compound & space group & functional & crystallographic density D_x [g/cm^3] & cohesive energy [eV/atom] & electronic density of states at the Fermi level N(E_F) [per eV per atom] \\
\hline
rhombohedral Th2ReTe & R-3m, rhombohedral & r2SCAN+rVV10 & 11.12 & 6.31 & 0.597 \\